{"compound": "WMoGe4", "space_group": "P4/mmm", "system": "(110)-oriented surface, film thickness 7.0 Å", "method": "HSEsol", "work function [eV]": 4.51}
{"compound": "Mg3Y3IrZn2", "space_group": "P-62m", "system": "(10-10)-oriented surface, film thickness 18.5 Å", "method": "DFT (r2SCAN)", "surface energy [J/m²]": 1.14}
{"compound": "TiRu2Ge", "space_group": "Fm-3m", "system": "(110) surface, 8.5 Å film", "method": "DFT (PBEsol)", "surface energy [J/m²]": 2.49}
{"compound": "MnAu2Ag6", "space_group": "C2/m", "method": "HLE17", "density of states within about 0.2 eV of the Fermi level [states/eV per atom]": 0.333, "largest spin moment on one atom [μB]": 4.340}
{"compound": "CoPt3Ni2", "space_group": "C2/m", "system": "neutral Co antisite on the Ni site (site 2 of 3), 36 atoms per supercell", "method": "DFT (PBEsol)", "density of states within about 0.4 eV of the Fermi level [states/eV per atom]": 1.296, "spin polarisation near the Fermi level [%]": -38.61, "net spin moment of the cell [μB]": 27.61, "largest spin moment on one atom [μB]": 1.960}
{"compound": "Pt5S5Se3Te2", "space_group": "P3m1", "system": "neutral Pt antisite on the Se site (site 2 of 3), 45 atoms per supercell", "method": "r²SCAN+D3(BJ)-ATM", "density of states within about 0.4 eV of the Fermi level [states/eV per atom]": 0.256}
{"compound": "ScHfP2", "space_group": "I41/amd", "system": "(110) surface, 5.5 Å film", "method": "DFT (r2SCAN)", "density of states within about 0.2 eV of the Fermi level [states/eV per atom]": 0.405}
{"compound": "K2Ag2TiS4", "space_group": "P1", "method": "hybrid DFT (HSE06)", "calculated band gap [eV]": 1.20}
{"compound": "NbV2", "space_group": "P6_3/mmc", "system": "(10-10)-oriented surface, film thickness 8.7 Å", "method": "hybrid DFT (HSE06)", "calculated band gap [eV]": 0.00}
{"compound": "PtPd3Te5Se3", "space_group": "P1", "method": "r²SCAN+D3(BJ)", "volume [Å³ per atom]": 22.7}
{"compound": "La6CuSe5", "space_group": "C2/m", "system": "(010)-oriented surface, film thickness 19.1 Å", "method": "DFT (r2SCAN)", "surface energy [J/m²]": 0.87}
{"compound": "Na2Ge3P3", "space_group": "P-1", "system": "Te substituting for P (site 3 of 3), 1 in 18", "method": "DFT (r2SCAN)", "lattice constant a [Å]": 3.630, "lattice constant b [Å]": 9.110, "lattice constant c [Å]": 11.35, "mean distance from the doped site to its 3 nearest neighbours [Å]": 2.706, "change in volume per atom [%]": 1.383}
{"compound": "Ag4Cu", "space_group": "I4/m", "method": "HSE12", "calculated band gap [eV]": 0.00}
{"compound": "Na2AgAuPb2Se4", "space_group": "P-1", "method": "BEEF-vdW", "formation energy [eV per atom]": -0.60}
{"compound": "MgCd2SeTe2", "space_group": "P1", "system": "Se-site I (next to 2 Cd and 2 Mg), 1-in-6 replacement", "method": "DFT (r2SCAN)", "lattice constant a [Å]": 4.582, "lattice constant b [Å]": 9.105, "lattice constant c [Å]": 10.13, "mean distance from the doped site to its 4 nearest neighbours [Å]": 3.097, "change in volume per atom [%]": 2.965}
{"compound": "Lu6IrTe2", "space_group": "P-62m", "method": "DFT (PBEsol)", "density [g/cm³]": 11.49, "mean distance to the nearest neighbour [Å]": 2.958, "lattice constant a [Å]": 8.038, "lattice constant c [Å]": 3.868, "mean distance from Lu to its 2 nearest neighbours [Å]": 2.946}